| Formula | Space group | System | Theory | Remark | Formation enthalpy [eV atom⁻¹] |
|---|---|---|---|---|---|
| Sr2CrGe2O8 | P4bm | - | PBE+U | - | -2.47 |
| TiNiSi2 | P4/mmm, no. 123 | - | PBE | doubtful: it includes the strain energy of another functional's geometry | -0.49 |
| VRh3 | Pm-3m | - | PBEsol+SOC | doubtful: it includes the strain energy of another functional's geometry | -0.39 |
| TiRuNi2Si8 | P2/m, no. 10 | - | revTPSS | doubtful: it includes the strain energy of another functional's geometry | -0.35 |
| ordered WS1.25Se0.75 | Pm, no. 6 | Pm site ordering, fraction of unlike pairs = 45% | PBEsol | doubtful: it includes the strain energy of another functional's geometry | -0.79 |
| LiSbSe2 | R-3m | - | r2SCAN | - | -0.71 |
| Sn3SiGe4 | P3m1 | - | MS2 | doubtful: it includes the strain energy of another functional's geometry | 0.09 |
| PbGa9 | C2, no. 5 | - | r2SCAN | doubtful: it includes the strain energy of another functional's geometry | 0.11 |
| In4Ga4S3Se5 | P3m1, no. 156 | - | optB86b-vdW | doubtful: it includes the strain energy of another functional's geometry | -0.55 |
| SnIn | Imma, no. 74 | - | r2SCAN | doubtful: it includes the strain energy of another functional's geometry | 0.12 |
| CdInGaSe4 | P222, no. 16 | - | MACE-MPA-0 (machine-learned potential) | - | -0.60 |
| Mo6RhPt | P4/mmm, no. 123 | - | PET-MAD-S 1.6 (machine-learned potential) | - | 0.04 |